| formula | space group | case | method | density of states within about 0.2 eV of the Fermi energy [states/eV per atom] |
|---|---|---|---|---|
| AsPt3Y | #107 | (100) facet, 8.0 Å slab | LDA | 0.647 |